First-principles data

HfZr2MoC4(11-20) surface (No. 160), 4.8 Å thick by DFT (r2SCAN) (remark: doubtful) → density of states N(E) averaged over approximately EF ± 0.2 eV 0.453 states/eV per atom